Calculated properties

fergusonite GdTaO$_4$ [C2/c, #15] was studied in r²SCAN, where its maximum local spin moment equals 6.751 μB.

Within mBEEF, Zr$_2$Sn$_2$FeCo [P42$_1$2, #90] (remark: doubtful: it includes the strain energy of another functional's geometry) is found to have an enthalpy of formation of -0.40 eV atom⁻¹.

Within r2SCAN+rVV10, CsVSe$_2$(001) [C2/c, #15] (5.3 Å film) is found to have a net magnetic moment μ of 0.50 μB per atom.

Nb$_4$VGa$_3$ [I4/mcm, #140] was studied in PBEsol, where its enthalpy of formation equals -0.36 eV atom⁻¹.